Simulation summary

crystal	space group	functional	result
BaHgGa$_{2}$Cl$_{8}$	R$\bar{3}$	r2SCAN+rVV10	average Ba Bader charge 1.66 e; average Hg Bader charge 0.02 e; average Ga Bader charge 1.66 e; average Cl Bader charge -0.63 e
Cr$_{3}$O(PO$_{4}$)$_{3}$	P2$_{1}$/m	r2SCAN+U	average Cr Bader charge 2.08 e; average P Bader charge 3.90 e; average O Bader charge -1.38 e
TaRuB	Pmma	DFT-r2SCAN	average Ta Bader charge 1.53 e; average Ru Bader charge -0.63 e; average B Bader charge -0.90 e
CsNa$_{2}$SbO$_{4}$	I$\bar{4}$2m	DFT-r2SCAN	average Cs Bader charge 0.83 e; average Na Bader charge 0.88 e; average Sb Bader charge 2.75 e; average O Bader charge -1.34 e
Sc$_{2}$TiRh$_{5}$B$_{2}$	P4/mbm	DFT-r2SCAN	average Sc Bader charge 1.66 e; average Ti Bader charge 1.48 e; average Rh Bader charge -0.90 e; average B Bader charge -0.15 e
SrLaPdPt	Amm2	DFT-r2SCAN	average Sr Bader charge 1.31 e; average La Bader charge 1.48 e; average Pd Bader charge -1.22 e; average Pt Bader charge -1.57 e
Li$_{4}$NiMn$_{3}$(PO$_{4}$)$_{4}$	Pm	r2SCAN+U	average Li Bader charge 0.91 e; average Ni Bader charge 1.42 e; average Mn Bader charge 1.60 e; average P Bader charge 3.86 e; average O Bader charge -1.58 e
ScAg$_{2}$Au$_{8}$	C2/m	DFT-r2SCAN	average Sc Bader charge 1.73 e; average Ag Bader charge 0.25 e; average Au Bader charge -0.28 e
Ba$_{4}$Ga$_{3}$Sn	Pmm2	DFT-r2SCAN	average Ba Bader charge 1.13 e; average Ga Bader charge -1.05 e; average Sn Bader charge -1.35 e
Y$_{2}$FeCo	R3m	r2SCAN+rVV10	average Y Bader charge 1.11 e; average Fe Bader charge -0.90 e; average Co Bader charge -1.31 e
TaW$_{2}$	I4/mmm	DFT-r2SCAN	average Ta Bader charge 0.73 e; average W Bader charge -0.37 e
Hf$_{4}$PdAl	I422	DFT-r2SCAN	average Hf Bader charge 0.72 e; average Pd Bader charge -2.21 e; average Al Bader charge -0.66 e